DFT results

Within r2SCAN meta-GGA, the (101) CuScOS surface (P4/nmm) (6.6 Å film) is found to have a surface energy of 0.4 J/m2. The (001) surface of HfCo4Ge6 (I-42m) (4.3 Å film) was studied in r2SCAN meta-GGA, where its surface energy equals 1.6 J/m2. the (100) AgLuTe2 surface (P-421m) (6.9 Å film) was studied in PET-OMAD-S+D3(BJ) (machine-learned potential), where its surface energy equals 0.8 J/m2. the (010) SbAs2Se6 surface (C2/c) (10.4 Å film) was studied in DFT (PBEsol), where its surface energy equals 0.2 J/m2. Within SevenNet-l3i5+D3(BJ) (machine-learned potential), the (11-20) ZnCd2MgS4 surface (R3m) (10.0 Å film) is found to have a surface energy of 0.6 J/m2. Within HSE06 hybrid DFT, the (100) SnGa2Pt7 surface (I4/mmm) (4.0 Å film) (remark: doubtful: it includes the strain energy of another functional's geometry) is found to have a surface energy of 1.7 J/m2. Within HSE06 hybrid DFT, the (100) β-TaNO surface (4.9 Å film) is found to have a surface energy of 1.2 J/m2. Within r2SCAN meta-GGA, the (110) Y3Te2Se surface (I4/mmm) (5.9 Å film) is found to have a surface energy of 0.3 J/m2. Within DFT (PBEsol), the (110) Pt2ScY surface (Fm-3m) (9.5 Å film) is found to have a surface energy of 1.1 J/m2. the (001) Ag2SrTe2 surface (C2/c) (13.5 Å film) was studied in DFT (PBEsol), where its surface energy equals 0.1 J/m2. the (110) Na5H4F surface (C2/m) (9.5 Å film) was studied in HSE06 hybrid DFT, where its surface energy equals 0.6 J/m2. Within r2SCAN+rVV10, the (001) In4GeS3 surface (Pmmn) (8.5 Å film) is found to have a surface energy of 0.5 J/m2. the (001) LiNaTe surface (Pnma) (8.3 Å film) was studied in TPSS (remark: doubtful: it includes the strain energy of another functional's geometry), where its surface energy equals 0.4 J/m2. Within r2SCAN+SOC, the (001) Bi4Sc5Se surface (I4/mmm) (14.6 Å film) (remark: doubtful: it includes the strain energy of another functional's geometry) is found to have a surface energy of 0.5 J/m2. Within DFT (PBEsol), the (100) WHfO4 surface (P4/nmm) (7.1 Å film) (remark: doubtful: the cells may differ in a second way, such as a distortion that only some of them made, so their differences needn't come from the stated change) is found to have a surface energy of 1.1 J/m2. The (110) surface of CuBiSF2 (Cmcm) (11.0 Å film) was studied in AM05 (remark: doubtful: it includes the strain energy of another functional's geometry), where its surface energy equals 0.4 J/m2. Within DFT (PBEsol), the (001) ZnPd4Ti4 surface (I4/mmm) (7.6 Å film) is found to have a surface energy of 2.0 J/m2. the (010) Sc6GeSe2S3 surface (C2/m) (11.2 Å film) was studied in PET-OMat-S (machine-learned potential), where its surface energy equals 0.8 J/m2. Within r2SCAN meta-GGA, the (010) surface of Ag5Cu (Amm2) (7.0 Å film) is found to have a surface energy of 1.1 J/m2. Within PET-OMat-S (machine-learned potential), the (010) VTi3O8 surface (Immm) (9.7 Å film) is found to have a surface energy of 0.7 J/m2. the (11-20) Ni2TiHfSi2 surface (R3m) (4.0 Å film) was studied in DFT (PBEsol), where its surface energy equals 2.4 J/m2. The (110) surface of Sc5MnCu4 (P4/mmm) (4.5 Å film) was studied in r2SCAN meta-GGA, where its surface energy equals 1.3 J/m2. Within HSE06 hybrid DFT, the (100) NiZr4Ge surface (I422) (9.7 Å film) (remark: doubtful: it includes the strain energy of another functional's geometry) is found to have a surface energy of 2.1 J/m2. the (001) CdFrI3 surface (C2/m) (18.2 Å film) was studied in r2SCAN+D3(BJ)-ATM, where its surface energy equals 0.1 J/m2.